DFT results

crystal & system & method & remark & result \\
\hline
F-43m 3C-SiC with Zn impurities filling 3.12% of the C sites (N_Zn = 1.5×10²¹ cm⁻³) & periodic dopants in the neutral charge state, lattice vectors of the r2SCAN-relaxed undoped host, spin-orbit effects omitted & TASK on r²SCAN geometries & not checked against measurements; the valence band edge is ill-defined & doping-induced energy shift of the lowest VBM sublevel, majority spin -0.290 eV; spectral weight, lowest split VBM level (majority spin) 77 %; energy shift on doping of the second-lowest component of the split valence band maximum in the majority-spin channel 1.545 eV; spectral weight of the next-to-lowest majority-spin level formed by the splitting of the top of the valence band 19 % \\
InP (F-43m) with Hg on 6.25% of the In sites (1.2×10²¹ cm⁻³) & periodic array of neutral dopants, at the undoped r2SCAN+rVV10 lattice, no spin-orbit coupling & LAK on r²SCAN geometries & not checked against measurements & doping-induced shift of the lowest VBM-derived level -0.655 eV; weight of the lowest split VBM level in the spectral function 8 %; doping-induced shift of the second-lowest sublevel of the split valence band edge 0.202 eV; spectral weight (SW) of the second lowest of the levels split from the top of the valence band 91 % \\
GaN (P63mc) with Bi on 6.25% of the N sites (2.7×10²¹ cm⁻³) & periodic array of neutral dopants, at the undoped r2SCAN lattice, no spin-orbit coupling & HSE06 on r²SCAN geometries & not checked against measurements & doping-induced shift of the lowest VBM-derived level -0.736 eV; weight of the lowest split VBM level in the spectral function 9 %; doping-induced shift of the second-lowest sublevel of the split valence band edge -0.212 eV; spectral weight (SW) of the second lowest of the levels split from the top of the valence band 64 %; doping-induced shift of the third-lowest level into which the valence band edge splits 2.730 eV; spectral weight of the third-lowest component of the split valence band edge 15 % \\
InAlP2 (P-4m2) with C on 12.5% of the Al sites (1.4×10²¹ cm⁻³) & ordered alloy, periodic array of neutral dopants, at the undoped r2SCAN lattice, site symmetry m, no spin-orbit coupling & DFT-r2SCAN & not checked against measurements; another form is close in energy, and other methods may prefer it; the valence band edge is ill-defined & doping-induced energy shift of the lowest VBM sublevel, majority spin 0.020 eV; spectral weight, lowest split VBM level (majority spin) 45 %; energy shift on doping of the second-lowest component of the split valence band maximum in the majority-spin channel 0.132 eV; spectral weight of the next-to-lowest majority-spin level formed by the splitting of the top of the valence band 12 %; energy shift on doping of the third-lowest valence-band-edge state, majority spin 0.546 eV; SW of the third-lowest valence-band-edge sublevel, majority spin 24 % \\
Zn2SnO4 (P4122) with Mo on 25% of the Sn sites (3.1×10²¹ cm⁻³) & periodic array of neutral dopants, at the undoped r2SCAN lattice, no spin-orbit coupling & DFT-r2SCAN & not checked against measurements & doping-induced energy shift of the lowest VBM sublevel, majority spin -0.193 eV; spectral weight, lowest split VBM level (majority spin) 22 %; energy shift on doping of the second-lowest component of the split valence band maximum in the majority-spin channel 0.017 eV; spectral weight of the next-to-lowest majority-spin level formed by the splitting of the top of the valence band 71 % \\
MgZnO$_{2}$ (Pmc21) with 12.5% of the Zn sites occupied by Mo (2.6×10²¹ cm⁻³) & chemically ordered alloy, supercell of neutral dopants, lattice constants from undoped r2SCAN, m dopant site, SOC not included & DFT-r2SCAN & not checked against measurements; the host is distorted throughout the cell; another form is close in energy, and other methods may prefer it; the valence band edge is ill-defined & doping-induced energy shift of the lowest VBM sublevel, majority spin -0.535 eV; spectral weight, lowest split VBM level (majority spin) 14 %; energy shift on doping of the second-lowest component of the split valence band maximum in the majority-spin channel -0.072 eV; spectral weight of the next-to-lowest majority-spin level formed by the splitting of the top of the valence band 38 % \\
2H-MoTe2 (P63/mmc) with Sb on 6.25% of the Te sites (1.6×10²¹ cm⁻³) & bulk layered crystal, periodic array of neutral dopants, at the undoped r2SCAN+rVV10 lattice, no spin-orbit coupling & LAK on r²SCAN+rVV10 geometries & not checked against measurements; its carriers are neither clearly free nor bound; the valence band edge is ill-defined & doping-induced shift of the lowest VBM-derived level -0.328 eV; weight of the lowest split VBM level in the spectral function 26 %; doping-induced shift of the second-lowest sublevel of the split valence band edge 0.327 eV; spectral weight (SW) of the second lowest of the levels split from the top of the valence band 68 % \\